Calculated properties

α-cristobalite SiO2(101) surface with 4.9 single silanol groups per nm², surface O atom (bonded to H, and to C of the adsorbate; accepting an H bond from O, donating an H bond to O; 0.5 Å above the adsorbate-free surface's top heavy atom) beside reacted CF2 (turned into CHF2O (with OH from the slab, on Si)), surface coverage 0.61 nm⁻² / PBEsol ΔSCF on r²SCAN+rVV10 geometries (remark: its lab check passed, but had no case like this; other products may be lower) / core-level O 1s binding energy (from the vacuum level of the adsorbate-free surface, calibrated to one measured line) 539.03 eV / core-level O 1s binding-energy shift (relative to the substrate's own line) 1.09 eV
bare, unpassivated (-111) surface of the monoclinic polymorph of HfO2, surface O atom (bonded to 2 Hf, and to Al of the adsorbate; level with the adsorbate-free surface's top heavy atom) beside intact adsorbed AlEt3, surface coverage 0.76 nm⁻² / PBEsol ΔSCF on r²SCAN+rVV10 geometries (remark: its lab check passed, but had no case like this) / core-level O 1s binding energy (from the vacuum level of the adsorbate-free surface, calibrated to one measured line) 535.28 eV / core-level O 1s binding-energy shift (relative to the substrate's own line) -0.37 eV
bare α-Al2O3(0001), surface O atom (bonded to 3 Al, and to Zr of the adsorbate; 0.1 Å below the adsorbate-free surface's top heavy atom; O-Al 1.79 to 2.00 Å, O-adsorbate Zr 2.31 Å) beside intact adsorbed ZrCl4, coverage 0.73 per nm² / r²SCAN ΔSCF on r²SCAN+rVV10 geometries (remark: its lab check passed, but had no case like this) / core-level O 1s binding energy (from the vacuum level of the adsorbate-free surface, calibrated to one measured line) 536.13 eV / core-level O 1s binding-energy shift (relative to the substrate's own line) 0.79 eV / initial-state part of the O 1s shift (relative to the substrate's own line) 0.87 eV / final-state (screening) part of the O 1s shift (relative to the substrate's own line) -0.08 eV